DFT results

* Tm5S7 (C2/m): r2SCAN+rVV10 spectral width of the transparent region above the lowest plasmon frequency 0.17 eV, width of the energy window where the principal components of Re ε differ in sign 0.59 eV, CIELAB chroma 9, L* 46, a* (redness/greenness) 2, CIE b* -8
* covellite CuS (P63/mmc): r²SCAN spectral width of the transparent region above the lowest plasmon frequency 0.55 eV, width of the energy window where the principal components of Re ε differ in sign 0.96 eV, CIELAB chroma 17, L* 50, a* (redness/greenness) -5, CIE b* -16
* trigonal AgLiMg₃Pd₂Sn₃ (P3m1, #156): r2SCAN+rVV10 spectral width of the transparent region above the lowest plasmon frequency 0.00 eV, width of the energy window where the principal components of Re ε differ in sign 0.00 eV, CIELAB chroma 46, L* 68, a* (redness/greenness) 45, CIE b* 6
* Ba9Sn5Br16 (P3m1): r²SCAN spectral width of the transparent region above the lowest plasmon frequency 0.00 eV, width of the energy window where the principal components of Re ε differ in sign 0.27 eV, CIELAB chroma 17, L* 59, a* (redness/greenness) 1, CIE b* 17
* hexagonal Cu₃NaS₃ (P6₃/mmc, #194): r²SCAN spectral width of the transparent region above the lowest plasmon frequency 0.04 eV, width of the energy window where the principal components of Re ε differ in sign 0.26 eV, CIELAB chroma 22, L* 48, a* (redness/greenness) 21, CIE b* 6
* orthorhombic LiMg₂PSb (Cmcm, #63): r²SCAN spectral width of the transparent region above the lowest plasmon frequency 0.11 eV, width of the energy window where the principal components of Re ε differ in sign 1.80 eV, CIELAB chroma 19, L* 58, a* (redness/greenness) 19, CIE b* 3
* cubic Bi₆Br₂LaSr₇ (Fm3̄m, #225): r2SCAN+rVV10 spectral width of the transparent region above the lowest plasmon frequency 0.00 eV, width of the energy window where the principal components of Re ε differ in sign 0.00 eV, CIELAB chroma 9, L* 50, a* (redness/greenness) -3, CIE b* -9
* orthorhombic Ge₄MoN₈Re (Pmma, #51): r²SCAN spectral width of the transparent region above the lowest plasmon frequency 1.01 eV, width of the energy window where the principal components of Re ε differ in sign 0.53 eV, CIELAB chroma 4, L* 56, a* (redness/greenness) 3, CIE b* -2